Simulation summary

crystal, symmetry, system, theory, remark, result
Mn2CoAl, F-43m, "Ag substituting for Mn (next to 4 Co and 4 Mn), 1 in 16", DFT (PBEsol), "doubtful: the moment doesn't fit the electron count, so bands are partly filled on this k-mesh", net spin moment of the cell 11.11 μB; largest spin moment on one atom 2.496 μB
chalcopyrite zinc silicon phosphide, No. 122, "substitutional Mn on the Si site, 1 in 10", DFT (PBEsol), -, net spin moment of the cell 3 μB; largest spin moment on one atom 2.682 μB
monoclinic aluminium niobate, -, "substitutional Hf on the Al site, 1 in 6", Hartree-Fock, -, net spin moment of the cell 1 μB; largest spin moment on one atom 0.508 μB
Li2O (lithia), No. 225, "substitutional Ru on the Li site, 1 in 32", r2SCAN+rVV10, -, net spin moment of the cell 3 μB; largest spin moment on one atom 2.164 μB
Pt2AgS3, P-3m1, "neutral Pt-on-Ag antisite, 36-atom cell", r2SCAN meta-GGA, "doubtful: the moment doesn't fit the electron count, so bands are partly filled on this k-mesh", net spin moment of the cell 0.852 μB; largest spin moment on one atom 0.313 μB
CsLuTe2, No. 194, "substitutional Zr on the Lu site, 1 in 8", DFT (PBEsol), -, net spin moment of the cell 1 μB; largest spin moment on one atom 0.472 μB
cubic thallium manganese chloride, -, "neutral Li interstitial, 30-atom cell", EV93, "doubtful: the moment doesn't fit the electron count, so bands are partly filled on this k-mesh", net spin moment of the cell 0.848 μB; largest spin moment on one atom 4.399 μB
Ge3Sn2SiN8, No. 6, "substitutional Al on the Sn site (site 1 of 2), 1 in 4", DFT (PBEsol), "doubtful: the run may have ended in a false, metastable or unconverged electronic or spin state", net spin moment of the cell 0.111 μB; largest spin moment on one atom 0.126 μB
Cs5CuO2Te, No. 123, "substitutional Hg on the Cu site, 1 in 4", r2SCAN+D3(BJ)-ATM, -, net spin moment of the cell 0.987 μB; largest spin moment on one atom 0.009 μB
Y2CI2, -, "Hf substituting for Y in a sheet, 1 in 14", HISS, doubtful, net spin moment of the cell 0.500 μB; largest spin moment on one atom 0.021 μB
Cs2BaThS4, No. 10, "neutral Cs vacancy (site 1 of 2), 32-atom cell", DSH, doubtful, net spin moment of the cell 1 μB
TiSi2C3, No. 8, "neutral C vacancy (site 2 of 6), 48-atom cell", DFT-LDA, "doubtful: the moment doesn't fit the electron count, so bands are partly filled on this k-mesh", net spin moment of the cell 1.778 μB; largest spin moment on one atom 0.447 μB
Mg6IrBi2, No. 157, "substitutional Co on the Ir site, 1 in 6", r2SCAN+rVV10, doubtful, net spin moment of the cell 1.396 μB
RbAgC2, No. 123, "substitutional As on the C site, 1 in 16", PBEsol+SOC, -, "net spin moment of the cell 0.999 μB; largest spin moment on one atom 0.280 μB; largest orbital moment on one atom, in size 0.016 μB"
Ra2MgF6, No. 139, "neutral Ra vacancy, 45-atom cell", BEEF-vdW, -, net spin moment of the cell 2 μB; largest spin moment on one atom 0.251 μB
tetragonal WO3, P4/ncc, "Pd substituting for W, 1 in 8", r2SCAN meta-GGA, -, net spin moment of the cell 2 μB; largest spin moment on one atom 0.872 μB